First-principles data

| Formula | Space group | Functional | Remark | Energy of mixing ΔE_mix (reference states: BaF2 and BaCl2, both in space group Pnma) [meV/atom] |
|---|---|---|---|---|
| Ba4Cl5F3 | Pm | r2SCAN+rVV10 | doubtful: the cell and its end members may not have kept one structure | 27.85 |